| crystal | space group | theory | result |
|---|---|---|---|
| tetragonal AlBaCa | No. 107 | r²SCAN | Ba 5d partial density of states at the Fermi level per eV per Ba atom 0.30; Ca 3d partial density of states at the Fermi level per eV per Ca atom 0.21; Al 3p partial density of states at the Fermi level per eV per Al atom 0.36 |
| monoclinic CoIr2 | No. 8 | r²SCAN | Co 3d partial density of states at the Fermi level per eV per Co atom 0.96; Ir 5d partial density of states at the Fermi level per eV per Ir atom 0.68 |
| monoclinic P2RhSe3Y6 | No. 12 | r²SCAN | Y 4d partial density of states at the Fermi level per eV per Y atom 0.72; Rh 4d partial density of states at the Fermi level per eV per Rh atom 0.23; P 3p partial density of states at the Fermi level per eV per P atom 0.073; Se 4p partial density of states at the Fermi level per eV per Se atom 0.059 |
| monoclinic AuInLa2Ru | No. 11 | r²SCAN | La 5d partial density of states at the Fermi level per eV per La atom 0.52; La 4f partial density of states at the Fermi level per eV per La atom 0.065; Ru 4d partial density of states at the Fermi level per eV per Ru atom 0.46; Au 5d partial density of states at the Fermi level per eV per Au atom 0.045; In 5s partial density of states at the Fermi level per eV per In atom 0.063; In 5p partial density of states at the Fermi level per eV per In atom 0.48 |
| monoclinic Al11AuMg17 | No. 8 | r²SCAN | Au 5d partial density of states at the Fermi level per eV per Au atom 0.064; Al 3p partial density of states at the Fermi level per eV per Al atom 0.31 |
| tetragonal Al3Mn2V | No. 99 | r²SCAN | V 3d partial density of states at the Fermi level per eV per V atom 0.45; Mn 3d partial density of states at the Fermi level per eV per Mn atom 0.49; Al 3p partial density of states at the Fermi level per eV per Al atom 0.18 |
| CePdGa | Pnma | r²SCAN | Ce 5d partial density of states at the Fermi level per eV per Ce atom 0.51; Ce 4f partial density of states at the Fermi level per eV per Ce atom 0.76; Pd 4d partial density of states at the Fermi level per eV per Pd atom 0.11; Ga 4s partial density of states at the Fermi level per eV per Ga atom 0.036; Ga 4p partial density of states at the Fermi level per eV per Ga atom 0.43 |
| cubic B12Hf | No. 225 | r²SCAN | Hf 5d partial density of states at the Fermi level per eV per Hf atom 0.32; B 2p partial density of states at the Fermi level per eV per B atom 0.071 |
| orthorhombic La3Zn8 | No. 71 | r²SCAN | La 5d partial density of states at the Fermi level per eV per La atom 1.56; La 4f partial density of states at the Fermi level per eV per La atom 0.13; Zn 3d partial density of states at the Fermi level per eV per Zn atom 0.012 |
| triclinic AuSnTe3 | No. 2 | r²SCAN+rVV10 | Au 5d partial density of states at the Fermi level per eV per Au atom 0.088; Sn 5s partial density of states at the Fermi level per eV per Sn atom 0.034; Sn 5p partial density of states at the Fermi level per eV per Sn atom 0.050; Te 5s partial density of states at the Fermi level per eV per Te atom 0.010; Te 5p partial density of states at the Fermi level per eV per Te atom 0.24 |
| tetragonal La4Zn | No. 139 | r²SCAN | La 5d partial density of states at the Fermi level per eV per La atom 0.85; La 4f partial density of states at the Fermi level per eV per La atom 0.098; Zn 3d partial density of states at the Fermi level per eV per Zn atom 0.014 |
| orthorhombic B2C2Mo3Ta | No. 38 | r²SCAN | Ta 5d partial density of states at the Fermi level per eV per Ta atom 0.30; Mo 4d partial density of states at the Fermi level per eV per Mo atom 0.47; B 2p partial density of states at the Fermi level per eV per B atom 0.049; C 2p partial density of states at the Fermi level per eV per C atom 0.069 |
| orthorhombic B4ScW3 | No. 25 | r²SCAN | Sc 3d partial density of states at the Fermi level per eV per Sc atom 0.30; W 5d partial density of states at the Fermi level per eV per W atom 0.37; B 2p partial density of states at the Fermi level per eV per B atom 0.056 |
| cubic CeCu2In | No. 225 | r²SCAN | Ce 5d partial density of states at the Fermi level per eV per Ce atom 0.41; Ce 4f partial density of states at the Fermi level per eV per Ce atom 2.26; Cu 3d partial density of states at the Fermi level per eV per Cu atom 0.084; In 5s partial density of states at the Fermi level per eV per In atom 0.009; In 5p partial density of states at the Fermi level per eV per In atom 0.32 |
| monoclinic As4LaScY2 | No. 10 | r²SCAN+rVV10 | La 5d partial density of states at the Fermi level per eV per La atom 0.085; La 4f partial density of states at the Fermi level per eV per La atom 0.025; Y 4d partial density of states at the Fermi level per eV per Y atom 0.076; Sc 3d partial density of states at the Fermi level per eV per Sc atom 0.082; As 4s partial density of states at the Fermi level per eV per As atom 0.00; As 4p partial density of states at the Fermi level per eV per As atom 0.074 |
| monoclinic Al2MnTe6Tl3 | No. 12 | r²SCAN+rVV10 | Tl 6s partial density of states at the Fermi level per eV per Tl atom 0.10; Tl 6p partial density of states at the Fermi level per eV per Tl atom 0.081; Mn 3d partial density of states at the Fermi level per eV per Mn atom 0.36; Al 3p partial density of states at the Fermi level per eV per Al atom 0.026; Te 5s partial density of states at the Fermi level per eV per Te atom 0.009; Te 5p partial density of states at the Fermi level per eV per Te atom 0.41 |